[transition-state theory on r²SCAN+rVV10 with PBEsol's prefactor] individual Cu adatom at the Zr(0001) B-step with triangular microfacets (remark: this method missed its lab check on barriers; the slab's magnetism may be an artefact; only a scale, as the barrier is under 3 kT): single-path rate of terrace migration by hopping at 100 °C = 1.2e+11 s⁻¹, single-path rate of terrace migration by hopping at 250 °C = 2.6e+11 s⁻¹, single-path rate of terrace migration by hopping at 400 °C = 4e+11 s⁻¹
[LAK on r²SCAN geometries] amorphous Ga-Zn-O with Ga:Zn = 1:2, O atom (bonded to 1 Ga and 2 Zn at 1.81 to 1.93 Å) (the higher in coupling of 2 such), defect-free, quenched sample 7 (remark: such values missed their lab check; a learned potential made the glass): ¹⁷O quadrupolar coupling constant C_Q = 4.52 MHz